Simulation summary

* Cu$_{4}$SnPbS$_{6}$ (Cm, no. 8): DFT (r2SCAN) calculated density 5.190 g/cm³, mean nearest-neighbour distance 2.318 angstrom, cell length a 6.665 angstrom, length of lattice vector b 11.72 angstrom, c-axis lattice parameter 6.651 angstrom, conventional unit-cell parameter β 107.9 deg
* NaCaLuH6 (P-6): PBEsol+SOC calculated direct gap E$_{g}$,dir 3.462 eV